DFT results

At the r2SCAN+rVV10 level, amorphous In46Sn24Zn20Ga10 oxide (remark: a learned potential made the glass) shows a material density of 6.45 g/cm^3.
At the r2SCAN+rVV10 level, amorphous zinc tin aluminum oxide (Sn/(Zn+Sn+Al) = 0.25, Al/(Zn+Sn+Al) = 0.07) (remark: a learned potential made the glass) shows a Cahill-Watson-Pohl minimum thermal conductivity at room temperature of 0.99 W m⁻¹ K⁻¹, a high-temperature amorphous limit of thermal conductivity (Cahill–Pohl) of 1.1 W m⁻¹ K⁻¹, a speed of sound (longitudinal) of 5.28 km s⁻¹ and a shear-wave velocity V_S of 2.68 km s⁻¹.
According to r2SCAN+rVV10, amorphous Ge-Te-Sb (38 at.% Te and 14 at.% Sb, balance Ge) (remark: a learned potential made the glass) has a material density of 5.56 g/cm^3.
According to r2SCAN+rVV10, amorphous Si78P22 oxide (remark: a learned potential made the glass) has a phonon heat capacity C_v(100 K) in the harmonic approximation of 0.265 J g⁻¹ K⁻¹, a phonon heat capacity C_v(150 K) in the harmonic approximation of 0.412 J g⁻¹ K⁻¹, a phonon heat capacity C_v(200 K) in the harmonic approximation of 0.537 J g⁻¹ K⁻¹, a phonon heat capacity C_v(250 K) in the harmonic approximation of 0.642 J g⁻¹ K⁻¹, a phonon heat capacity C_v(300 K) in the harmonic approximation of 0.731 J g⁻¹ K⁻¹ and a phonon heat capacity C_v(400 K) in the harmonic approximation of 0.868 J g⁻¹ K⁻¹.
According to r2SCAN with HSE06's shift, amorphous Ge31As26S23Se20 (remark: a learned potential made the glass; this method failed a lab check: Tauc gap, between like materials) has a theoretical optical band gap E_g from the Tauc plot of 1.072 eV.
According to r2SCAN+rVV10, amorphous titanium aluminum oxide (Al/(Ti+Al) = 0.49) (remark: a learned potential made the glass) has an average Z*(Al) of 3.17 e, an average Z*(O) of -2.24 e and an average Z*(Ti) of 4.68 e.
At the r2SCAN+rVV10 level, amorphous hafnium tantalum oxide (Ta/(Hf+Ta) = 0.31) (remark: a learned potential made the glass) shows an electronic dielectric constant of 4.46 and a static dielectric constant (electronic + ionic) of 20.8.
At the r2SCAN with HSE06's shift level, amorphous SiN₀.₃₁₆ (2.386 g/cc) (remark: a learned potential made the glass; this method failed a lab check: refractive index) shows an index of refraction at 633 nm of 3.579.
At the r2SCAN+rVV10 level, amorphous hafnium lanthanum yttrium titanium oxide (La/(Hf+La+Y+Ti) = 0.25, Y/(Hf+La+Y+Ti) = 0.25, Ti/(Hf+La+Y+Ti) = 0.15) (remark: a learned potential made the glass) shows an average Z*(Hf) of 4.86 e, an average Z*(La) of 4.21 e, an average Z*(O) of -2.50 e, an average Z*(Ti) of 4.38 e and an average Z*(Y) of 3.88 e.
According to HSE06, a molybdenum dopant on a tantalum site (Mo_Ta) in amorphous Ta₂O₅ (mean value for the sites sampled) (remark: this method failed its lab check; a learned potential made the glass) has an Anderson effective correlation energy U for the 0 charge state of 0.72 eV and an Anderson effective correlation energy U for the -1 charge state of 0.69 eV.
According to r2SCAN+rVV10, amorphous silicon titanium niobium oxide (Ti/(Si+Ti+Nb) = 0.31, Nb/(Si+Ti+Nb) = 0.3) (remark: a learned potential made the glass; this method failed its lab check; its conductivities tend to be low) has an AF thermal conductivity at room temperature of 0.824 W m⁻¹ K⁻¹ and a thermal diffusivity α at room temperature of 0.419 mm²/s.
At the r2SCAN+rVV10 level, amorphous B-N (22 at.% N, balance B, 2.094 g/cc) (remark: a learned potential made the glass; the alloy has partly unmixed; this method failed its lab check; its conductivities tend to be low) shows an AF thermal conductivity at room temperature of 1.38 W m⁻¹ K⁻¹ and a thermal diffusivity α at room temperature of 0.645 mm²/s.